{"compound": "FeCo2Pt", "space_group": "Pmm2", "method": "MACE-MPA-0 (machine-learned potential)", "remark": "without LO-TO splitting", "top optical phonon [cm⁻¹]": 212}